Relaxed structures from a DFT study of interstitial In near the interface of amorphous SiO2 on amorphous InGaZnO4 (model 2)

They can include metastable forms and reference structures, such as a clean host or a free molecule. Learned potentials proposed many of the starting structures, and made any amorphous part.

A periodic cell (Ga20In21O150Si35Zn20, net moment 1 μB), relaxed in r2SCAN:
246
Lattice="11 0 0 0 11 0 0 0 26.7144" pbc="T T T"
In 10.953 9.03 0.04
O 6.958 1.486 0.142
In 8.408 5.819 0.117
O 3.492 9.037 0.148
Zn 8.988 1.164 0.235
Zn 10.707 3.511 0.62
O 7.206 3.996 0.574
O 6.701 6.931 0.745
O 6.771 9.51 0.886
Zn 5.872 0.201 0.961
O 9.71 10.539 0.973
Ga 2.509 10.508 1.093
Zn 2.63 7.554 1.241
O 9.687 7.789 1.257
Zn 2.326 2.536 1.75
O 3.94 6.239 1.674
O 4.199 0.056 1.757
O 9.512 2.406 1.782
O 1.402 9.168 1.802
O 1.004 4.066 2.009
O 1.589 0.833 2.145
O 9.075 5.33 2.108
In 8.459 9.233 2.256
Zn 10.534 0.726 2.44
Zn 10.684 6.577 2.355
In 7.885 3.451 2.598
In 5.705 6.658 2.583
O 1.469 6.835 2.937
O 3.513 3.324 2.97
In 2.826 5.245 3.177
O 6.588 2.002 3.337
Ga 4.548 10.274 3.423
O 7.452 7.651 3.451
O 8.922 10.822 3.529
Ga 1.606 8.598 3.627
O 6.742 5.079 3.654
O 3.516 8.771 3.688
O 6.345 10.193 3.738
In 0.051 3.624 3.8
Ga 8.476 5.999 3.845
Zn 4.816 2.412 4.008
Zn 1.901 0.833 4.241
O 0.151 1.65 4.243
O 3.842 0.641 4.447
Ga 7.344 0.675 4.413
O 9.137 4.09 4.414
O 4.437 6.271 4.396
O 10.048 6.771 4.42
O 0.888 10.027 4.599
Zn 10.075 0.115 5.138
O 1.543 4.652 5.072
Zn 6.864 8.691 5.104
Ga 5.721 5.169 5.342
Ga 3.709 7.731 5.423
O 1.785 7.797 5.526
O 8.621 1.361 5.63
O 4.573 3.651 5.598
O 5.016 9.022 5.971
Ga 2.767 3.624 6.119
In 0.248 6.335 6.087
O 8.286 9.579 6.091
O 6.168 0.974 6.187
O 6.656 6.758 6.151
O 2.369 1.804 6.273
In 9.026 3.258 6.409
O 7.035 4.249 6.42
Ga 1.069 9.492 6.435
In 4.282 0.1 6.458
O 10.967 10.98 6.93
O 3.978 6.652 6.974
O 9.553 5.323 7.149
Zn 6.133 2.691 7.221
O 2.668 9.917 7.222
Zn 7.846 0.398 7.258
Ga 7.735 5.808 7.342
Ga 0.896 1.484 7.398
O 10.882 3.013 7.414
O 10.86 8.327 7.424
Zn 5.53 7.756 7.489
Ga 9.043 8.846 7.555
O 2.799 4.111 7.89
O 8.038 2.272 8.12
O 1.068 6.102 8.146
Ga 2.977 5.953 8.317
O 8.223 7.426 8.411
O 4.441 0.619 8.53
Zn 0.004 4.519 8.62
Zn 3.36 2.507 8.843
O 8.37 10.145 8.763
O 5.429 3.048 8.985
O 1.678 1.441 9.081
O 7.252 5.231 9.095
O 5.362 8.645 9.128
In 3.523 9.738 9.113
Ga 0.691 7.827 9.163
O 2.608 7.726 9.455
O 4.257 5.76 9.719
Ga 8.597 2.707 9.792
Ga 8.781 6.17 9.822
Ga 5.704 4.617 9.905
Zn 9.879 10.593 9.935
O 0.553 9.591 9.993
O 9.964 1.522 10.171
O 9.518 4.375 10.184
In 7.088 8.935 10.243
O 10.417 7.077 10.267
In 5.28 1.312 10.381
Ga 0.694 2.043 10.484
O 3.723 2.664 10.836
O 1.062 3.845 10.855
Ga 3.915 7.143 10.957
O 3.556 10.691 10.986
O 7.374 2.168 11.113
O 7.981 7.113 11.213
O 6.156 10.616 11.29
O 8.791 9.764 11.47
Ga 2.78 3.951 11.623
In 1.627 10.22 11.668
O 5.934 4.76 11.753
Zn 10.533 4.556 11.941
O 5.433 7.871 11.851
O 0.902 1.162 12.084
O 3.106 5.75 12.14
O 2.826 8.344 12.067
In 9.72 8.011 12.198
In 7.717 0.419 12.392
Zn 1.575 7.015 12.479
In 4.505 9.69 12.627
Zn 6.851 3.361 12.676
O 10.902 6.255 12.807
In 6.783 6.409 12.779
O 0.403 9.053 13.251
O 2.6 3.531 13.413
O 6.265 1.772 13.532
O 8.044 4.654 13.648
O 10.323 3.424 13.704
O 2.484 10.562 13.704
In 1.04 2.108 13.881
O 8.333 7.519 13.882
O 8.943 0.468 13.956
In 3.587 5.147 14.208
O 5.556 10.421 14.193
O 5.388 6.27 14.403
Si 1.239 9.866 14.43
Si 9.088 3.924 14.666
Si 5.625 0.918 14.767
O 0.232 0.02 15.023
In 0.086 6.672 15.071
O 4.193 1.555 15.223
Si 9.603 10.84 15.243
O 2.419 6.455 15.321
Si 8.258 8.018 15.427
O 8.235 2.833 15.482
O 9.217 9.3 15.555
O 1.694 2.527 15.719
Si 5.437 7.259 15.721
O 6.691 8.241 15.746
O 4.2 8.293 15.685
O 1.652 8.96 15.702
O 9.739 4.788 15.94
O 6.574 0.96 16.1
Si 3.224 2.457 16.13
O 3.966 4.007 16.136
Si 2.725 7.838 16.138
O 9.206 0.656 16.576
Si 7.947 1.666 16.562
O 8.612 6.979 16.619
O 5.289 6.199 16.948
Si 9.27 5.665 17.264
Si 4.709 4.762 17.425
O 3.187 1.999 17.667
O 2.687 7.678 17.722
O 5.87 3.803 17.947
O 7.88 2.233 18.071
O 8.217 4.862 18.146
O 10.477 6.122 18.238
O 0.762 0.806 18.406
Si 7.32 3.622 18.646
O 3.64 4.96 18.598
Si 2.027 1.81 18.772
O 1.387 3.221 19.244
Si 2.613 7.976 19.303
O 9.901 9.786 19.268
Si 10.861 0.088 19.568
O 3.029 9.496 19.62
O 1.125 7.557 19.749
Si 10.86 6.561 19.77
O 2.903 1.144 19.961
Si 3.824 5.465 20.14
O 3.637 7.059 20.133
O 9.9 1.164 20.33
O 7.295 3.624 20.25
O 9.7 7.453 20.482
O 0.18 5.179 20.568
Si 9.292 9.021 20.616
Si 2.561 10.703 20.598
Si 1.29 3.991 20.67
O 5.307 5.216 20.651
O 0.962 10.594 20.664
O 7.692 9.09 20.945
O 2.715 4.691 21.012
Si 6.44 4.369 21.414
Si 9.374 0.628 21.782
O 1.009 2.856 21.784
O 9.813 10.02 21.837
O 7.752 0.574 21.88
O 3.174 10.674 22.057
Si 7.216 10.048 22.204
O 5.706 3.237 22.287
O 7.309 5.385 22.284
O 5.619 9.928 22.29
O 10.023 1.557 22.925
Si 4.402 10.641 23.078
Si 0.458 2.275 23.184
O 8.728 7.406 23.335
O 9.603 5.004 23.405
Si 8.226 5.866 23.533
O 4.932 1.08 23.571
Si 5.254 2.647 23.697
O 7.817 9.753 23.687
O 1.357 1.217 24.037
O 3.876 3.348 24.231
O 0.466 3.496 24.222
O 0.918 6.016 24.282
Si 8.83 8.665 24.357
O 3.85 9.863 24.363
Si 10.758 4.902 24.505
O 6.428 2.936 24.783
O 3.204 7.311 24.824
O 10.284 9.139 24.799
O 7.553 5.646 24.952
Si 2.02 6.369 25.413
O 5.559 8.313 25.449
Si 3.975 8.63 25.384
Si 1.169 1.26 25.664
Si 3.409 3.52 25.767
O 8.13 8.211 25.773
O 2.688 4.95 25.958
O 10.217 4.908 26.053
O 10.749 1.833 26.184
O 2.342 2.344 26.283
O 1.493 10.793 26.253
Si 6.339 2.961 26.408
Si 6.716 8.269 26.544
O 1.262 7.16 26.599
O 4.723 3.192 26.704

A periodic cell (Ga20In21O150Si35Zn20, net moment 1 μB), relaxed in r2SCAN:
246
Lattice="11 0 0 0 11 0 0 0 26.7144" pbc="T T T"
O 6.965 1.434 0.13
In 8.399 5.791 0.118
In 10.978 9.002 0.069
Zn 9.003 1.122 0.228
O 3.503 9.015 0.17
O 7.228 3.941 0.524
Zn 10.698 3.488 0.62
O 6.693 6.904 0.748
O 6.768 9.481 0.914
Zn 5.892 0.188 1.025
O 9.722 10.505 0.981
Ga 2.524 10.49 1.112
Zn 2.641 7.525 1.253
O 9.7 7.748 1.262
Zn 2.327 2.517 1.738
O 3.941 6.202 1.684
O 4.207 0.025 1.793
O 9.508 2.366 1.771
O 1.411 9.147 1.813
O 0.995 4.037 2.014
O 9.061 5.287 2.096
O 1.595 0.816 2.15
In 8.469 9.183 2.259
Zn 10.533 0.692 2.446
Zn 10.686 6.526 2.359
In 7.869 3.404 2.571
In 5.697 6.634 2.595
O 3.53 3.294 2.947
O 1.472 6.803 2.938
In 2.824 5.206 3.187
O 6.578 1.941 3.315
O 7.452 7.605 3.456
Ga 4.543 10.223 3.456
O 8.922 10.769 3.529
O 6.726 5.031 3.639
Ga 1.611 8.56 3.638
O 3.517 8.715 3.693
In 0.045 3.577 3.808
Ga 8.468 5.945 3.835
O 6.343 10.143 3.754
Zn 4.803 2.353 4.002
O 0.135 1.599 4.244
Zn 1.893 0.791 4.254
Ga 7.339 0.623 4.404
O 9.113 4.032 4.382
O 4.42 6.223 4.419
O 10.047 6.715 4.4
O 3.834 0.592 4.471
O 0.895 9.981 4.621
Zn 10.065 0.051 5.146
O 1.542 4.604 5.068
Zn 6.865 8.644 5.117
Ga 5.711 5.109 5.328
Ga 3.706 7.681 5.452
O 1.784 7.755 5.537
O 8.599 1.292 5.625
O 4.56 3.595 5.588
O 5.005 8.981 5.968
Ga 2.757 3.565 6.12
In 0.25 6.307 6.073
O 6.642 6.709 6.131
O 8.284 9.536 6.111
O 6.143 0.935 6.215
O 2.354 1.744 6.278
In 8.985 3.195 6.371
O 7.016 4.2 6.416
In 4.264 0.057 6.496
Ga 1.074 9.443 6.466
O 10.953 10.92 6.938
O 3.964 6.633 7.032
O 9.535 5.272 7.068
Zn 6.105 2.655 7.246
Zn 7.814 0.343 7.27
O 10.859 2.958 7.329
Ga 7.723 5.765 7.32
O 2.667 9.857 7.269
Ga 0.871 1.434 7.397
Zn 5.548 7.714 7.487
O 10.866 8.277 7.46
Ga 9.056 8.821 7.577
O 2.797 4.053 7.885
O 8.016 2.225 8.108
O 1.07 6.057 8.153
Ga 2.966 5.881 8.352
O 8.256 7.363 8.375
Zn 10.922 4.49 8.486
O 4.406 0.587 8.578
O 8.358 10.094 8.795
Zn 3.321 2.45 8.868
O 5.396 3.034 9.001
O 1.625 1.413 9.086
O 7.147 5.254 9.079
O 5.421 8.681 9.069
Ga 0.666 7.748 9.221
In 3.551 9.668 9.156
O 2.572 7.709 9.568
Ga 8.59 2.669 9.774
O 4.135 5.692 9.826
Ga 8.691 6.143 9.805
Ga 5.635 4.605 9.932
O 9.501 4.354 10.021
Zn 9.836 10.547 10.003
O 0.444 9.467 10.081
O 9.936 1.478 10.182
O 10.423 6.86 10.296
In 7.05 8.931 10.294
In 5.291 1.304 10.396
Ga 0.659 1.998 10.511
O 3.691 2.581 10.855
O 1.077 3.789 10.878
O 3.505 10.554 11.049
O 7.354 2.147 11.087
Ga 3.709 7.058 11.117
O 7.948 7.112 11.21
O 6.117 10.602 11.328
Zn 10.788 5.097 11.479
O 8.751 9.721 11.547
Ga 2.773 3.865 11.676
In 1.585 10.085 11.72
O 5.895 4.716 11.781
O 5.329 7.817 11.865
O 0.906 1.073 12.076
O 2.977 5.659 12.242
In 9.673 7.959 12.316
O 2.742 8.248 12.308
In 7.698 0.407 12.404
Zn 6.951 3.36 12.66
In 4.458 9.634 12.723
In 6.735 6.392 12.77
O 10.801 6.297 12.926
Zn 1.513 7.024 13.17
O 0.311 9.069 13.302
O 6.263 1.797 13.528
O 2.655 3.371 13.466
O 8.169 4.698 13.463
O 9.061 0.84 13.81
O 2.451 10.5 13.806
In 0.987 2.05 13.859
O 8.189 7.576 13.922
O 10.504 3.471 14.188
In 3.583 5.047 14.208
O 5.683 10.406 14.198
O 5.343 6.209 14.43
Si 1.153 9.848 14.479
Si 9.126 4.136 14.66
Si 5.721 0.912 14.776
O 0.187 0.052 15.022
Si 9.546 0.091 15.124
O 2.211 6.427 15.109
O 4.261 1.423 15.281
O 8.854 9.652 15.32
Si 8.12 8.229 15.399
O 8.119 3.159 15.497
O 4.024 8.198 15.642
O 1.754 2.312 15.736
Si 5.308 7.215 15.73
O 1.436 8.867 15.733
O 6.557 8.188 15.837
O 9.581 5.213 15.859
O 6.681 1.078 16.097
Si 2.523 7.732 16.055
Si 3.284 2.302 16.164
O 3.93 3.905 16.164
O 9.285 0.962 16.459
Si 7.994 1.927 16.523
In 0.88 4.433 16.59
O 8.801 7.484 16.666
O 5.12 6.165 16.961
Si 9.145 6.023 17.205
Si 4.647 4.701 17.447
O 2.513 7.478 17.639
O 3.223 1.907 17.721
O 8.028 2.514 18.034
O 5.846 3.798 17.967
O 7.983 5.228 17.988
O 10.36 6.196 18.268
O 0.787 0.74 18.445
Si 7.343 3.86 18.586
O 3.586 4.844 18.634
Si 2.07 1.709 18.834
Si 2.544 7.893 19.205
O 1.433 3.135 19.283
O 9.883 9.74 19.303
O 2.951 9.43 19.462
Si 10.865 0.026 19.599
Si 10.807 6.538 19.802
O 1.096 7.496 19.779
O 2.927 1.033 20.025
O 3.619 7.03 20.026
Si 3.786 5.439 20.145
O 7.381 3.857 20.192
O 9.926 1.127 20.353
O 0.13 5.104 20.506
O 9.689 7.424 20.573
Si 2.557 10.557 20.572
Si 1.271 3.955 20.684
O 5.263 5.23 20.68
Si 9.286 8.994 20.669
O 0.959 10.496 20.681
O 2.662 4.713 21.041
O 7.691 9.063 20.994
Si 6.468 4.449 21.402
Si 9.373 0.612 21.803
O 0.996 2.826 21.796
O 7.75 0.557 21.886
O 9.812 10.006 21.873
O 3.186 10.398 22.015
O 5.805 3.253 22.249
Si 7.23 10.033 22.249
O 7.294 5.481 22.291
O 5.644 9.872 22.347
O 10.008 1.548 22.945
Si 4.389 10.592 23.057
Si 0.448 2.257 23.203
O 4.837 1.103 23.374
O 9.599 5.015 23.404
O 8.755 7.428 23.372
Si 8.232 5.895 23.546
Si 5.266 2.631 23.623
O 7.846 9.777 23.732
O 1.361 1.2 24.034
O 3.912 3.36 24.187
O 0.459 3.492 24.22
O 0.921 6.01 24.278
Si 8.849 8.681 24.401
O 3.884 9.922 24.421
Si 10.756 4.901 24.506
O 6.434 2.825 24.739
O 3.194 7.347 24.8
O 10.304 9.149 24.837
O 7.546 5.643 24.953
Si 2.037 6.371 25.396
Si 3.982 8.643 25.397
O 5.563 8.301 25.455
Si 1.191 1.245 25.667
Si 3.437 3.516 25.727
O 8.134 8.207 25.8
O 2.73 4.954 25.915
O 10.218 4.897 26.052
O 10.766 1.812 26.182
O 2.36 2.349 26.252
O 1.527 10.785 26.261
Si 6.354 2.901 26.367
O 1.283 7.138 26.599
Si 6.713 8.251 26.56
O 4.745 3.17 26.662

A periodic cell (Ga20In21O150Si35Zn20, charge +2, net moment 1 μB), relaxed in r2SCAN:
246
Lattice="11 0 0 0 11 0 0 0 26.7144" pbc="T T T"
In 0.011 9.027 0.003
O 4.754 3.181 0.056
In 8.474 5.874 0.125
O 3.525 9.037 0.099
Zn 9.047 1.179 0.242
O 7.033 1.516 0.223
Zn 10.782 3.525 0.589
O 7.241 4.029 0.602
O 6.696 6.938 0.727
Zn 5.907 0.195 0.903
O 6.797 9.508 0.879
O 9.765 10.539 0.955
Ga 2.568 10.49 1.069
Zn 2.696 7.55 1.203
O 9.739 7.785 1.226
O 4.254 0.039 1.742
Zn 2.393 2.518 1.738
O 3.978 6.228 1.696
O 9.626 2.441 1.837
O 1.479 9.147 1.799
O 1.088 4.076 1.99
O 1.653 0.812 2.144
O 9.147 5.352 2.106
In 8.506 9.236 2.2
Zn 10.758 6.604 2.321
Zn 10.618 0.697 2.409
In 7.945 3.477 2.569
In 5.747 6.667 2.577
O 1.512 6.83 2.978
O 3.469 3.264 3.106
In 2.847 5.226 3.151
O 6.667 2.027 3.332
O 7.505 7.664 3.413
Ga 4.626 10.255 3.398
O 8.996 10.815 3.488
O 6.806 5.098 3.647
Ga 1.716 8.595 3.608
In 0.063 3.561 3.711
O 3.623 8.736 3.687
O 6.419 10.201 3.745
Ga 8.544 6.034 3.817
Zn 4.9 2.383 3.996
Zn 1.992 0.833 4.203
Ga 7.443 0.679 4.345
O 0.225 1.623 4.258
O 3.934 0.61 4.442
O 9.203 4.13 4.398
O 4.47 6.235 4.442
O 10.091 6.836 4.419
O 1.001 10.01 4.593
O 1.577 4.644 5.041
Zn 10.129 0.083 5.098
Zn 6.954 8.701 5.076
Ga 5.805 5.164 5.317
Ga 3.805 7.706 5.458
O 8.682 1.379 5.581
O 4.692 3.623 5.602
O 1.893 7.795 5.565
Ga 2.849 3.585 5.983
In 0.358 6.326 5.988
O 5.088 9.02 5.97
O 8.393 9.615 6.032
O 6.724 6.812 6.09
O 6.224 1.018 6.213
O 2.434 1.784 6.205
In 4.388 0.073 6.443
In 9.051 3.284 6.353
Ga 1.191 9.512 6.416
O 7.106 4.312 6.457
O 0.016 10.965 6.891
O 9.62 5.397 7.086
O 4.085 6.696 7.114
Zn 7.901 0.464 7.201
Zn 6.176 2.74 7.238
Ga 0.913 1.512 7.269
O 10.945 3.064 7.267
Ga 7.81 5.907 7.281
O 2.757 9.948 7.264
Zn 5.657 7.804 7.506
O 10.989 8.392 7.468
Ga 9.186 8.944 7.494
O 2.928 4.028 7.773
O 8.11 2.322 8.097
O 1.203 6.131 8.127
Ga 3.054 5.796 8.283
O 8.309 7.554 8.338
Zn 10.978 4.58 8.442
O 4.536 0.717 8.538
Zn 3.374 2.385 8.688
O 8.509 10.256 8.689
O 1.675 1.37 8.951
O 6.99 5.642 9.036
O 5.497 8.883 9.027
O 5.703 3.131 9.087
Ga 0.761 7.835 9.129
In 3.615 9.851 9.15
O 2.603 7.93 9.623
Ga 8.603 2.779 9.79
Ga 8.588 6.322 9.807
Zn 9.956 10.842 9.879
O 10.08 1.727 10.039
O 9.371 4.541 10.011
Ga 5.694 4.722 9.953
O 3.962 5.563 9.988
O 10.421 6.964 10.096
In 7.187 9.211 10.116
Ga 0.832 2.188 10.336
O 0.321 9.454 10.347
In 5.343 1.474 10.42
O 1.179 4.04 10.447
O 3.675 2.709 10.616
O 3.486 10.767 11.021
Zn 10.925 5.293 11.138
O 7.497 2.202 11.213
Ga 3.491 7.252 11.162
Ga 2.915 4.236 11.279
O 7.988 7.399 11.253
O 6.156 10.725 11.314
O 8.796 10.065 11.387
O 5.189 7.881 11.721
O 6.17 4.819 11.782
In 9.931 8.362 11.796
O 1.017 1.341 11.909
In 1.584 10.361 11.857
O 2.699 5.952 12.229
O 2.718 8.605 12.419
In 4.567 9.749 12.517
In 7.713 0.476 12.555
O 10.833 6.533 12.6
In 6.507 6.635 12.722
Zn 7.09 3.434 12.79
O 2.865 3.528 12.98
Zn 1.499 7.387 13.317
O 0.202 9.157 13.371
O 6.29 1.827 13.592
In 1.493 2.152 13.78
O 8.544 4.119 13.961
O 1.782 0.065 14.053
O 8.048 6.994 14.152
O 5.218 10.521 14.223
O 10.528 2.473 14.276
In 3.205 5.071 14.278
In 9.861 5.834 14.284
O 8.173 10.505 14.252
O 5.062 6.262 14.397
Si 5.392 1.029 14.722
Si 0.707 10.048 14.688
O 3.918 1.719 14.929
Si 9.39 3.209 15.071
O 2.003 6.62 15.099
O 2.08 3.525 15.4
O 10.506 10.785 15.444
Si 8.983 10.261 15.599
Si 7.978 7.508 15.729
O 3.907 8.287 15.697
Si 5.098 7.209 15.756
O 1.377 9.05 15.754
O 8.361 2.362 15.937
O 6.474 8.016 15.928
O 9.064 8.66 15.93
Si 3.29 2.692 16.069
O 10.04 4.412 16.093
Si 2.39 7.872 16.112
O 6.066 1.144 16.194
O 4.449 3.825 16.294
O 8.363 6.255 16.692
Si 7.516 1.336 16.868
O 8.317 10.945 16.904
O 4.892 6.252 17.029
O 2.731 1.865 17.295
Si 9.457 5.263 17.409
Si 4.922 4.735 17.557
O 2.346 7.563 17.672
O 6.391 4.336 18.003
O 10.505 6.163 18.233
O 0.55 0.74 18.352
O 7.397 1.948 18.352
O 8.881 4.161 18.402
Si 1.849 1.712 18.632
O 3.864 4.52 18.734
Si 7.483 3.484 18.837
O 1.323 3.133 19.199
Si 2.53 7.84 19.262
O 9.852 9.678 19.312
O 3.007 9.34 19.602
Si 10.781 10.998 19.586
O 2.883 1.001 19.651
Si 10.828 6.487 19.822
O 3.638 6.862 19.875
O 1.113 7.45 19.913
Si 3.821 5.298 20.172
O 9.845 1.082 20.364
O 7.312 3.619 20.41
O 0.087 5.053 20.546
O 9.649 7.356 20.524
Si 2.568 10.641 20.472
Si 1.221 3.889 20.638
O 0.968 10.559 20.609
Si 9.259 8.928 20.67
O 5.238 5.188 20.875
O 2.62 4.626 20.996
O 7.665 9.014 21.004
Si 6.417 4.338 21.549
O 0.98 2.74 21.749
Si 9.354 0.551 21.828
O 7.734 0.513 21.918
O 9.811 9.944 21.869
O 3.229 10.792 21.912
Si 7.185 9.995 22.238
O 5.592 9.882 22.303
O 5.73 3.133 22.359
O 7.278 5.374 22.391
O 10.024 1.473 22.966
Si 4.358 10.616 23.033
Si 0.457 2.21 23.179
O 9.623 4.994 23.413
O 8.761 7.39 23.364
Si 8.252 5.857 23.578
O 4.908 0.998 23.671
O 7.794 9.72 23.723
Si 5.265 2.563 23.764
O 1.385 1.186 24.048
O 0.475 3.456 24.192
O 3.726 9.755 24.233
O 3.903 3.308 24.282
O 0.97 5.971 24.284
Si 8.848 8.661 24.366
Si 10.792 4.872 24.491
O 6.443 2.88 24.84
O 10.299 9.155 24.793
O 3.276 7.223 24.86
O 7.596 5.636 25.007
Si 3.987 8.608 25.326
Si 2.057 6.319 25.426
O 5.591 8.388 25.405
Si 1.201 1.239 25.668
Si 3.444 3.491 25.809
O 8.163 8.198 25.794
O 2.696 4.903 26.015
O 10.264 4.902 26.047
O 10.792 1.832 26.203
O 2.385 2.3 26.317
O 1.509 10.77 26.263
Si 6.378 2.971 26.456
Si 6.726 8.275 26.52
O 1.302 7.139 26.602

A periodic cell (Ga20In21O150Si35Zn20, charge +3), relaxed in r2SCAN:
246
Lattice="11 0 0 0 11 0 0 0 26.7144" pbc="T T T"
O 4.737 3.209 0.006
In 10.979 9.043 0.016
In 8.423 5.846 0.103
O 3.505 9.066 0.128
Zn 9.015 1.181 0.226
O 6.988 1.506 0.188
Zn 10.742 3.531 0.586
O 7.228 4.01 0.568
O 6.707 6.946 0.74
Zn 5.864 0.193 0.903
O 6.764 9.509 0.901
O 9.727 10.551 0.969
Ga 2.53 10.522 1.074
Zn 2.663 7.578 1.217
O 9.712 7.795 1.242
Zn 2.363 2.553 1.716
O 3.941 6.255 1.707
O 4.214 0.068 1.764
O 9.581 2.441 1.835
O 1.436 9.179 1.809
O 1.038 4.1 1.999
O 1.605 0.851 2.146
O 9.09 5.352 2.116
In 8.478 9.228 2.215
Zn 10.717 6.579 2.312
Zn 10.567 0.71 2.413
In 7.897 3.475 2.567
In 5.72 6.669 2.575
O 1.463 6.843 2.99
O 3.449 3.3 3.076
In 2.812 5.249 3.171
O 6.617 2.04 3.366
Ga 4.561 10.284 3.423
O 7.453 7.668 3.451
O 8.955 10.802 3.518
Ga 1.628 8.613 3.618
In 0.024 3.572 3.719
O 6.758 5.096 3.665
O 3.532 8.777 3.728
Ga 8.493 6.027 3.829
O 6.35 10.207 3.781
Zn 4.838 2.409 4.018
Zn 1.924 0.824 4.194
Ga 7.401 0.67 4.338
O 0.18 1.637 4.296
O 9.158 4.1 4.417
O 4.439 6.263 4.436
O 10.032 6.819 4.447
O 3.852 0.643 4.457
O 0.919 10.012 4.633
Zn 10.103 0.099 5.132
O 1.507 4.632 5.102
Zn 6.872 8.7 5.101
Ga 5.741 5.168 5.334
Ga 3.724 7.728 5.442
O 8.608 1.323 5.625
O 4.597 3.647 5.644
O 1.8 7.787 5.588
In 0.272 6.327 6.036
O 5.014 9.027 6.007
Ga 2.768 3.589 6.079
O 8.29 9.568 6.119
O 6.669 6.778 6.181
O 6.128 1.004 6.271
O 2.411 1.771 6.331
In 9.007 3.232 6.363
O 7.051 4.266 6.442
In 4.264 0.117 6.471
Ga 1.105 9.466 6.463
O 10.962 10.934 6.958
O 9.585 5.326 7.134
O 3.972 6.683 7.053
Zn 7.796 0.388 7.226
Zn 6.094 2.727 7.24
Ga 7.761 5.818 7.328
O 2.676 9.937 7.288
Ga 0.898 1.446 7.387
O 10.836 2.942 7.41
Zn 5.544 7.774 7.496
O 10.912 8.321 7.529
Ga 9.118 8.879 7.549
O 2.748 4.06 7.872
O 8.015 2.289 8.114
Ga 2.982 5.858 8.306
O 1.104 6.13 8.271
O 8.336 7.439 8.442
Zn 0.03 4.507 8.462
O 4.431 0.646 8.606
O 8.401 10.17 8.761
Zn 3.325 2.469 8.852
O 5.385 3.079 9.032
O 1.637 1.422 9.104
O 7.143 5.339 9.105
O 5.411 8.67 9.138
In 3.578 9.762 9.145
Ga 0.713 7.81 9.268
O 2.616 7.857 9.647
Ga 8.599 2.74 9.754
O 4.098 5.692 9.828
Ga 8.723 6.18 9.809
Ga 5.64 4.655 9.927
Zn 9.9 10.647 9.918
O 9.5 4.437 10.066
O 0.455 9.522 10.134
O 9.929 1.562 10.246
In 7.148 9.004 10.172
In 5.265 1.361 10.431
Ga 0.671 2.085 10.486
O 10.512 6.938 10.51
O 1.106 3.905 10.714
O 3.683 2.67 10.936
Ga 3.784 7.168 11.032
O 7.362 2.208 11.09
O 3.553 10.68 11.063
O 7.993 7.169 11.202
O 6.174 10.634 11.299
Zn 10.807 5.129 11.448
O 8.785 9.799 11.469
Ga 2.754 4.049 11.563
In 1.63 10.2 11.719
O 5.881 4.761 11.814
O 5.374 7.817 11.856
O 0.917 1.159 12.042
O 3.072 5.813 12.219
In 7.768 0.484 12.325
In 9.681 8.061 12.261
O 2.815 8.433 12.338
In 4.614 9.667 12.595
Zn 6.89 3.357 12.677
In 6.788 6.418 12.729
Zn 1.621 7.173 13.027
O 0.102 6.048 13.128
O 0.28 9.051 13.256
O 2.367 3.708 13.414
O 6.158 1.775 13.453
O 8.141 4.512 13.643
O 8.313 7.455 13.846
O 2.136 10.754 13.927
In 1.198 1.739 13.966
O 10.433 3.158 14.028
O 8.729 0.407 14.052
In 3.831 5.083 14.084
O 5.262 10.498 14.297
O 5.503 6.207 14.439
Si 0.972 9.821 14.542
Si 5.441 1.03 14.716
Si 9.094 3.796 14.735
In 0.78 4.724 14.678
O 3.985 1.775 15.031
O 2.247 6.248 15.172
O 0.001 10.963 15.208
Si 9.364 10.77 15.349
Si 8.189 7.934 15.399
O 3.994 8.108 15.474
O 9.177 9.18 15.548
O 1.409 8.703 15.606
O 1.648 2.928 15.673
O 8.223 2.87 15.694
Si 5.369 7.285 15.697
O 6.619 8.274 15.663
O 9.93 4.848 15.832
Si 2.542 7.654 16.05
O 6.296 1.178 16.095
Si 3.19 2.648 16.13
O 4.026 4.117 16.143
O 8.521 6.834 16.517
O 8.839 0.497 16.671
Si 7.726 1.663 16.669
O 5.215 6.341 16.99
Si 9.384 5.67 17.206
Si 4.763 4.867 17.471
O 3.09 1.991 17.562
O 2.597 7.539 17.625
O 6.022 4.018 17.9
O 8.511 4.684 18.089
O 10.568 6.267 18.108
O 7.697 2.165 18.191
O 0.717 0.834 18.355
O 3.667 4.902 18.618
Si 7.402 3.667 18.682
Si 1.991 1.807 18.752
O 1.4 3.234 19.218
Si 2.607 7.958 19.213
O 9.873 9.804 19.223
O 3.022 9.492 19.441
Si 10.845 0.089 19.539
Si 10.866 6.601 19.71
O 1.144 7.573 19.743
O 2.919 1.118 19.873
O 3.669 7.073 20.018
Si 3.809 5.48 20.155
O 9.922 1.181 20.318
O 7.348 3.774 20.266
O 9.686 7.466 20.404
O 0.124 5.179 20.45
Si 2.582 10.662 20.495
Si 1.252 4.017 20.641
Si 9.283 9.035 20.583
O 0.984 10.565 20.574
O 5.273 5.232 20.697
O 7.694 9.092 20.937
O 2.649 4.765 21
Si 6.448 4.435 21.45
Si 9.384 0.635 21.766
O 0.984 2.892 21.762
O 9.835 10.027 21.794
O 7.764 0.581 21.852
O 3.204 10.598 21.948
Si 7.227 10.059 22.195
O 5.765 3.255 22.296
O 7.286 5.478 22.307
O 5.636 9.919 22.289
O 10.034 1.555 22.915
Si 4.393 10.633 23.023
Si 0.457 2.294 23.171
O 8.766 7.439 23.349
O 9.595 5.025 23.405
O 4.883 1.095 23.492
Si 8.234 5.913 23.544
Si 5.265 2.641 23.681
O 7.841 9.787 23.678
O 1.373 1.246 24.026
O 3.903 3.367 24.231
O 0.457 3.509 24.217
O 0.921 6.031 24.286
O 3.829 9.878 24.321
Si 8.848 8.707 24.358
Si 10.757 4.92 24.496
O 6.432 2.886 24.791
O 3.21 7.325 24.827
O 10.299 9.19 24.8
O 7.554 5.681 24.96
Si 2.029 6.378 25.41
O 5.565 8.352 25.435
Si 3.978 8.657 25.353
Si 1.185 1.279 25.651
Si 3.432 3.539 25.761
O 8.143 8.251 25.779
O 2.702 4.963 25.965
O 10.226 4.929 26.053
O 10.766 1.85 26.194
O 2.36 2.361 26.289
O 1.501 10.814 26.254
Si 6.353 2.965 26.41
Si 6.718 8.284 26.53
O 1.278 7.165 26.612
